At the CHGNet 0.3.0 (machine-learned potential) level, Sr2MoO5 (C2) shows a mean atomic volume of 18.0 Å^3/atom. At the r2SCAN level, B1 C2 V6 (R$\bar{3}$, rhombohedral) shows a mean atomic volume of 11.0 Å^3/atom. According to PBEsol, Pb4 Sn3 Te7 (R3m, rhombohedral) (-1.2% biaxial strain in the (0001) plane) has a mean atomic volume of 32.1 Å^3/atom. At the r2SCAN level, ordered In$_{0.5}$Ga$_{0.5}$S$_{0.5}$Te$_{0.5}$ (Ima2, orthorhombic) (at 4.5 GPa) shows a mean atomic volume of 24.3 Å^3/atom.